Simulation summary

Q: What does DFT (PBEsol) give for the band of the torsion of OH bonded to Si (one mode per cell) at the reacting site before the step O-HfCl(OH)2* + H2O → O-Hf(OH)3* + HCl (earlier: HfCl4 binds at O-H and loses Cl as HCl, then H2O replaces the grafted group's Cl with OH, releasing HCl (twice)) on (101)-oriented alpha-cristobalite SiO2 with 4.9 Q3 Si-OH surface sites per nm² (A_cell = 1.6 nm²) (remark: not checked against measurements; rough, from few k-points)?
A: The infrared intensity (per cell, summed over both in-plane directions) is 160 km/mol.

Task: estimate the DFT (PBEsol) result for the band of the twist of SiH2 bonded to C and Ge (mixed with the rock of CH3 bonded to Si; one mode per cell) at the reacting site after the step SiH3CH3(g) → SiH2CH3* + H* (at two bonded surface atoms (bare Ge and bare Ge)) on otherwise hydrogen-covered silicon (110) face (A_cell = 1.3 nm²) (remark: not checked against measurements; the product may have lower forms).
Answer: infrared intensity (per cell, field normal to the surface) 0.3 km/mol

Q: What does DFT (PBEsol) give for the band of the umbrella of CH3 bonded to N (6 modes per cell) at the reacting site after the step N-H* + Hf(NMe2)4 → N-Hf(NMe2)3* + HNMe2 on β-Si3N4(10-10) with surface densities of 4.5 nm⁻² for NH2 and 4.5 nm⁻² for NH (A_cell = 1.3 nm²) (remark: not checked against measurements; the product may have lower forms)?
A: The infrared intensity (per cell, field normal to the surface) is 1.7 km/mol.

Q: What does rev-vdW-DF2 give for the band of the O-H stretch of hydrogen-bonded OH bonded to two Al (the higher in wavenumber of 2 such; one mode per cell) at the reacting site after the step O-H* + (O)2MoF4* → (O)3MoF3* + HF (earlier: MoF6 binds at O-H and loses F as HF, then the grafted group loses F as HF to another O-H) on hydroxyl-covered (0001) face of alpha-Al2O3 with 15.3 bridged OH groups/nm² (A_cell = 1.4 nm²) (remark: not checked against measurements; the product may have lower forms)?
A: The infrared intensity (per cell, field normal to the surface) is 1.9 km/mol.

Q: What does rev-vdW-DF2 give for the band of the W-F stretch of F bonded to Ru and W (mixed with the skeletal bend at W bonded to five F and three Ru; the lower in wavenumber of 2 such; one mode per cell) at the reacting site before the step WF5* → WF4* + F* (earlier: WF6 dissociates at its bond to F) on pristine Ru(0001) slab (A_cell = 1.0 nm²) (remark: not checked against measurements)?
A: The infrared intensity (per cell, field normal to the surface) is 0.0 km/mol.

Q: What does r²SCAN+rVV10 give for the band of the bend of OH bonded to two Hf (the highest in wavenumber of 5 such; one mode per cell) at the reacting site before the step O-HfCl3* + H2O → O-HfCl2(OH)* + HCl (earlier: HfCl4 binds at O-H and loses Cl as HCl) on amorphous HfO2 with 6.7 OH per nm² (1.2 nm² cell) (remark: not checked against measurements; one small patch, and a learned potential made the glass)?
A: The infrared intensity (per cell, field normal to the surface) is 4.9 km/mol.

Task: estimate the rev-vdW-DF2 result for the band of the scissor of SiH2 bonded to N and O (one mode per cell) at the reacting site before the step O-SiH2(NHtBu)* + H2O → O-SiH2(OH)* + tBuNH2 (earlier: SiH2(NHtBu)2 binds at O-H and loses NHtBu as tBuNH2) on amorphous InGaZnO4 with 6.9 OH per nm² (1.2 nm² cell) (remark: not checked against measurements; one small patch, and a learned potential made the glass).
Answer: infrared intensity (per cell, field normal to the surface) 0.1 km/mol

Q: What does DFT (PBEsol) give for the band of the antisymmetric C-H stretch of CH3 bonded to C (mixed with the antisymmetric C-H stretch of CH2 bonded to C and Zn; the 2nd highest in wavenumber of 3 such; one mode per cell) at the reacting site after the step ZnEt2 → ZnEt* + Et* on pristine Mo(110) slab (A_cell = 1.1 nm²) (remark: not checked against measurements; the product may have lower forms)?
A: The infrared intensity (per cell, field normal to the surface) is 0.1 km/mol.